First-principles data

crystal	symmetry	method	theoretical band gap [eV]
TiHfN2	R-3m	DFT-PBEsol	0.00